## Ge2Si13 (P21/m)
DFT-HSE06 results
calculated band gap: 1.16 eV

## trigonal Ge2 I4 Pt1 Te2 (P-3m1, trigonal)
rev-vdW-DF2 results
calculated band gap: 0.55 eV